InP (indium phosphide), complex formed by a carbon dopant on a phosphorus site and a carbon dopant on a phosphorus site (C(P)–C(P)), charge +2, Cs symmetry, local vibrational mode: the 5th highest of 5, in a phonon gap; r2SCAN; share of the mode's kinetic energy (on the other of the defect's two C) 0.32; share of the mode's kinetic energy (on one of the defect's two C) 0.24; share of the mode's kinetic energy (on an In 2.30 Å from the defect's C) 0.06; share of the mode's kinetic energy (on an In 2.33 Å from the defect's C) 0.04; share of the mode's kinetic energy (on an In 2.58 Å from the defect's C, the higher in share of 2 such) 0.04; share of the mode's kinetic energy (on an In 2.58 Å from the defect's C, the lower in share of 2 such) 0.04
CdTe (cadmium telluride), complex formed by a chlorine dopant on a tellurium site and a phosphorus dopant on a tellurium site (Cl(Te)–P(Te)), charge 0, Cs symmetry, local vibrational mode: the 3rd highest of 4, mainly a stretch of Cd-P; r2SCAN; share of the mode's kinetic energy (on the defect's P) 0.86; share of the mode's kinetic energy (on a Cd 2.53 Å from the defect's P) 0.10; share of the mode's kinetic energy (on a Cd 2.47 Å from the defect's P) 0.03; angle of the motion from a ⟨111⟩ direction (for the defect's P) 15 degrees
2H-tungsten disulfide, complex formed by a carbon dopant on a sulfur site and a missing tungsten atom (C(S)–V(W)), 2H polytype, at the measured lattice, charge 0, C1 symmetry, local vibrational mode: the highest of 6; r2SCAN; share of the mode's kinetic energy (on the defect's C) 0.86; share of the mode's kinetic energy (on an S 1.80 Å from the defect's C) 0.09; share of the mode's kinetic energy (on an S 1.81 Å from the defect's C) 0.05; angle of the motion from the c axis (for the defect's C) 43 degrees
ZnO (zinc oxide), complex formed by a copper dopant on a zinc site and a silicon dopant on a zinc site (Cu(Zn)–Si(Zn)), charge +2, C1 symmetry, local vibrational mode: the 4th highest of 4, mostly of atoms other than the defect's Si; r2SCAN; share of the mode's kinetic energy (on an O 1.67 Å from the defect's Si, the highest in share of 3 such) 0.29; share of the mode's kinetic energy (on an O 1.67 Å from the defect's Si, the 2nd highest in share of 3 such) 0.28; share of the mode's kinetic energy (on an O 1.67 Å from the defect's Si, the 3rd highest in share of 3 such) 0.27; share of the mode's kinetic energy (on an O 1.64 Å from the defect's Si) 0.12; share of the mode's kinetic energy (on the defect's Si) 0.03
BN (F-43m), vacancy of N next to interstitial H, charge +2, C3v symmetry, local vibrational mode: the only one; r2SCAN (remark: the H fills the vacancy; may lie within the host's longitudinal optical band); share of the mode's kinetic energy (on the defect's H) 0.34; share of the mode's kinetic energy (on a nearby B, the highest in share of 3 such) 0.07; share of the mode's kinetic energy (on a nearby B, the 2nd highest in share of 3 such) 0.07; share of the mode's kinetic energy (on a nearby B, the 3rd highest in share of 3 such) 0.07; angle of the motion from a ⟨111⟩ direction (for the defect's H) 1 degrees
rhombohedral lanthanum aluminate, complex formed by a hafnium dopant on an aluminum site and a hydrogen interstitial (Hf(Al)–H(i)), charge 0, C1 symmetry, local vibrational mode: the highest of 3 found about its light atoms, mainly a stretch of Hf-H; r2SCAN; share of the mode's kinetic energy (on the defect's H) 0.98; angle of the motion from the c axis (for the defect's H) 33 degrees
bixbyite indium oxide (Ia-3), complex formed by an aluminum dopant on an indium site and a tungsten dopant on an indium site (Al(In)–W(In)), charge +3, C1 symmetry, local vibrational mode: the only one found about its light atoms, mainly a stretch of O-Al; r2SCAN; share of the mode's kinetic energy (on an O 1.82 Å from the defect's Al) 0.47; share of the mode's kinetic energy (on the defect's Al) 0.11; share of the mode's kinetic energy (on a nearby O) 0.08
bixbyite yttrium oxide, complex formed by a nitrogen dopant on an oxygen site and a missing yttrium atom (N(O)–V(Y)), charge +4, C1 symmetry, local vibrational mode: the 2nd highest of 6; r2SCAN; share of the mode's kinetic energy (on the defect's N) 0.71; share of the mode's kinetic energy (on an O 1.27 Å from the defect's N) 0.14; share of the mode's kinetic energy (on an O 1.26 Å from the defect's N) 0.13; angle of the motion from a ⟨100⟩ direction (for the defect's N) 18 degrees